First-principles data

Within MS0, the (001) facet of TaAsTe in Immm (19.3 Å film) is found to have an electronic density of states near the Fermi level (within about 0.2 eV) of 0.579 states/eV per atom.
Within r2SCAN+rVV10, the (001) facet of Al5V4 in I4/mmm (5.3 Å film) is found to have an electronic density of states near the Fermi level (within about 0.2 eV) of 0.902 states/eV per atom.
Within TM, the (100) facet of Cu2GeSeTe2 in Imm2 (8.5 Å film) (remark: doubtful) is found to have an electronic density of states near the Fermi level (within about 0.2 eV) of 0.375 states/eV per atom.
The (0001) facet of Pt2Te in P63/mmc (8.7 Å film) was studied in r2SCAN meta-GGA, where its electronic density of states near the Fermi level (within about 0.2 eV) equals 0.465 states/eV per atom.
Fe4MnHf5 in P4/mmm was studied in r2SCAN meta-GGA, where its electronic density of states near the Fermi level (within about 0.2 eV) equals 0.318 states/eV per atom and its spin polarization ratio near the Fermi energy equals -49.65 %.
The (100) facet of Mn2YB2 in I4/mmm (6.9 Å film) was studied in rVV10, where its electronic density of states near the Fermi level (within about 0.2 eV) equals 0.895 states/eV per atom, its spin polarization ratio near the Fermi energy equals -7.54 % and its maximum local spin moment equals 2.676 μ_B.
SnCuAg2Se4 in I-42m was studied in DFT-LDA, where its electronic density of states near the Fermi level (within about 0.2 eV) equals 0.539 states/eV per atom.
Within HSE06 hybrid DFT, the (100) facet of Zn2Rh2Y in P4/mbm (18.0 Å film) is found to have an electronic density of states near the Fermi level (within about 0.2 eV) of 0.285 states/eV per atom.
Within r2SCAN meta-GGA, the (10-10) facet of In3AuNi2Y3 in P-62m (6.5 Å film) (remark: doubtful) is found to have an electronic density of states near the Fermi level (within about 0.2 eV) of 0.831 states/eV per atom.
Cu4ScY5 in P4/mmm was studied in HSE06 hybrid DFT, where its electronic density of states near the Fermi level (within about 0.2 eV) equals 0.676 states/eV per atom.
Ti2Te in I4/mmm was studied in HSE06 hybrid DFT, where its electronic density of states near the Fermi level (within about 0.2 eV) equals 0.501 states/eV per atom and its average vF equals 5.408 10⁵ m/s.
A (11-20)-oriented film of SnNi (about 14 Å thick, with Ge for the outermost Sn) was studied in HSE06 hybrid DFT, where its electronic density of states near the Fermi level (within about 0.2 eV) equals 0.397 states/eV per atom.
The (001) surface of TaGe in P213 (7.6 Å film) was studied in r2SCAN meta-GGA, where its electronic density of states near the Fermi level (within about 0.2 eV) equals 0.474 states/eV per atom.
The (101) surface of Hf5CuZn4 in P4/mmm (9.5 Å film) was studied in r2SCAN meta-GGA, where its electronic density of states near the Fermi level (within about 0.2 eV) equals 0.885 states/eV per atom.
The (100) surface of KAgF3 in Pnma (12.3 Å film) was studied in r2SCAN meta-GGA, where its electronic density of states near the Fermi level (within about 0.2 eV) equals 0.239 states/eV per atom.
Within optB88-vdW, VNbO4 in Cmm2 is found to have an electronic density of states near the Fermi level (within about 0.2 eV) of 0.515 states/eV per atom, a spin polarization ratio near the Fermi energy of 79.41 % and a maximum local spin moment of 1.454 μ_B.
The (001) facet of PtLaGe2 in Cmcm (11.0 Å film) was studied in r2SCAN+SOC, where its electronic density of states near the Fermi level (within about 0.2 eV) equals 0.482 states/eV per atom.
Al2CoHf in Cmcm was studied in DFT (PBEsol), where its electronic density of states near the Fermi level (within about 0.2 eV) equals 0.498 states/eV per atom, its VRH shear modulus G equals 77.77 GPa, its Young's modulus E in the Hill approximation equals 198.2 GPa, its polycrystalline Poisson's ratio ν (Hill average) equals 0.274, its longitudinal sound speed in the polycrystalline material equals 5.589 km/s and its aggregate shear-wave velocity VS equals 3.116 km/s.
full-Heusler AlCo2Mn was studied in PBEsol+SOC, where its electronic density of states near the Fermi level (within about 0.2 eV) equals 0.523 states/eV per atom, its maximum local spin moment equals 2.607 μ_B and its maximum magnitude of the site-projected orbital moment equals 0.015 μ_B.
Within r2SCAN+SOC, the (100) surface of Nb8V2Mo in C2/m (22.6 Å film) is found to have an electronic density of states near the Fermi level (within about 0.2 eV) of 1.306 states/eV per atom.
A (101) film of Ti2Pd (about 12 Å thick, with Mg for the outermost Ti) was studied in WC, where its electronic density of states near the Fermi level (within about 0.2 eV) equals 0.878 states/eV per atom.
Within r2SCAN meta-GGA, the (001) facet of In4BaGe2 in P42/mnm (6.7 Å film) is found to have an electronic density of states near the Fermi level (within about 0.2 eV) of 0.393 states/eV per atom.
Within BLYP, a (11-20) film of CoNiCu3 (about 7 Å thick) is found to have an electronic density of states near the Fermi level (within about 0.2 eV) of 0.819 states/eV per atom, a spin polarization ratio near the Fermi energy of -54.43 % and a maximum local spin moment of 1.770 μ_B.
The (10-10) facet of PtSc6Te2 in P-62m (13.4 Å film) was studied in DFT (PBEsol), where its electronic density of states near the Fermi level (within about 0.2 eV) equals 1.147 states/eV per atom.
Ag2RhZr in I4/mmm was studied in HSE06 hybrid DFT, where its electronic density of states near the Fermi level (within about 0.2 eV) equals 0.206 states/eV per atom and its average vF equals 7.961 10⁵ m/s.
The (110) facet of Ga2Au5Ge2 in C2/m (10.5 Å film) was studied in r2SCAN meta-GGA, where its electronic density of states near the Fermi level (within about 0.2 eV) equals 0.323 states/eV per atom.
The (10-10) facet of In2Mg in P-62m (9.7 Å film) was studied in DFT (PBEsol) (remark: doubtful), where its electronic density of states near the Fermi level (within about 0.2 eV) equals 0.644 states/eV per atom.
Au4Pt in I4/m was studied in BEEF-vdW, where its electronic density of states near the Fermi level (within about 0.2 eV) equals 0.322 states/eV per atom.
The (110) facet of ordered Hf0.8Zr0.2C in I4/mmm (9.2 Å film) was studied in HSE12s, where its electronic density of states near the Fermi level (within about 0.2 eV) equals 0.101 states/eV per atom.
Within HSE06 hybrid DFT, Co8Ir in I4/mmm is found to have an electronic density of states near the Fermi level (within about 0.2 eV) of 0.413 states/eV per atom, a spin polarization ratio near the Fermi energy of -51.41 % and a maximum local spin moment of 2.046 μ_B.
Within DFT (PBEsol), the (110) facet of GaRhSb in F-43m (10.8 Å film) is found to have an electronic density of states near the Fermi level (within about 0.2 eV) of 0.481 states/eV per atom.
Within HSE06 hybrid DFT, the (11-20) facet of In2GeSTe2 in P3m1 (8.3 Å film) is found to have an electronic density of states near the Fermi level (within about 0.2 eV) of 0.224 states/eV per atom.